Simulation summary

RuCu2Al3 [P4/mmm], (101) surface, 14.2 Å film by r2SCAN meta-GGA → work function 4.50 eV